Simulation summary

LDA run on ordered Hf0.5Zr0.5SeTe [Pm], atomically thin sheet, thickness of 2 layers finished: density of states within about 0.2 eV of the Fermi level = 0.220 states/eV per atom
revPBE run on AgCuIn4 [I422], (1 0 0) surface, 10.1 Å slab finished: density of states within about 0.2 eV of the Fermi level = 0.481 states/eV per atom
PBEsol run on ordered Mg0.75Cd0.25, (111) thin film, around 8 Å in thickness (remark: doubtful) finished: density of states within about 0.2 eV of the Fermi level = 0.537 states/eV per atom
PBEsol run on Al2Cu [C2/m] finished: density of states within about 0.2 eV of the Fermi level = 0.285 states/eV per atom
PBE run on ordered W0.5Mo0.5Si2 [C2/m] finished: density of states within about 0.2 eV of the Fermi level = 0.081 states/eV per atom
PBEsol run on MnV [Pm-3m] finished: density of states within about 0.2 eV of the Fermi level = 0.360 states/eV per atom, mean Fermi velocity = 5.082 10⁵ m/s
LDA run on AlCu, (001) film, about 13 Å thick (on the ordered crystal's own axes) finished: density of states within about 0.2 eV of the Fermi level = 0.262 states/eV per atom
PBEsol run on In [I4/mmm], (101) surface, 12.9 Å film finished: density of states within about 0.2 eV of the Fermi level = 0.494 states/eV per atom
RPBE run on CSTiZr [R3m], (11-20) surface, 8.4 Å slab finished: density of states within about 0.2 eV of the Fermi level = 0.529 states/eV per atom
PBE run on In3Te4 [R-3m], atomically thin sheet, thickness of 2 layers finished: density of states within about 0.2 eV of the Fermi level = 0.220 states/eV per atom
r²SCAN run on CNbV [P3m1], (11-20) surface, 7.5 Å slab finished: density of states within about 0.2 eV of the Fermi level = 0.675 states/eV per atom
PBE+rVV10L run on 4H hexagonal silver, (0001) surface, 16.5 Å slab finished: density of states within about 0.2 eV of the Fermi level = 0.295 states/eV per atom
PBEsol run on AgAl [R-3m], (11-20) surface, 5.8 Å slab finished: density of states within about 0.2 eV of the Fermi level = 0.320 states/eV per atom
RPBE run on body-centered cubic thallium, (1 1 1) surface, 12.6 Å slab (remark: doubtful) finished: density of states within about 0.2 eV of the Fermi level = 0.494 states/eV per atom
PBEsol run on TiAu2 [I4/mmm] finished: density of states within about 0.2 eV of the Fermi level = 0.605 states/eV per atom, mean Fermi velocity = 2.052 10⁵ m/s, spin polarisation near the Fermi level = 31.25 %, largest spin moment on one atom = 0.227 μB
PW91 run on NiSi2 [Fm-3m], (111) surface, 15.5 Å film finished: density of states within about 0.2 eV of the Fermi level = 0.322 states/eV per atom
r²SCAN run on L10 PdPt [P4/mmm], (1 1 0) surface, 17.5 Å slab finished: density of states within about 0.2 eV of the Fermi level = 1.765 states/eV per atom
PBEsol run on Ge2MoSi4W2 [Fmm2], (1 0 0) surface, 9.2 Å slab finished: density of states within about 0.2 eV of the Fermi level = 0.591 states/eV per atom
PBE run on InBi (indium bismuthide), (100) thin film, around 10 Å in thickness finished: density of states within about 0.2 eV of the Fermi level = 0.392 states/eV per atom
LDA run on Bi2I2MnP2 [R-3m], atomically thin sheet, 1 ML (remark: doubtful) finished: density of states within about 0.2 eV of the Fermi level = 0.181 states/eV per atom, spin polarisation near the Fermi level = -16.19 %
PBE run on Au3In [Pmmn] finished: density of states within about 0.2 eV of the Fermi level = 0.298 states/eV per atom
PBEsol run on ordered W0.8Mo0.2, (100) thin film, ≈13-Å-thick layer, film plane {211} in the underlying cubic frame, outermost W exchanged for Nb finished: density of states within about 0.2 eV of the Fermi level = 0.692 states/eV per atom
r2SCAN+SOC run on Cl6Tl2W [Fm-3m] finished: density of states within about 0.2 eV of the Fermi level = 1.048 states/eV per atom
LDA run on SrSi (strontium monosilicide), (100) thin film, approximately 9 Å thick, with Ca on the outermost Sr sites finished: density of states within about 0.2 eV of the Fermi level = 0.757 states/eV per atom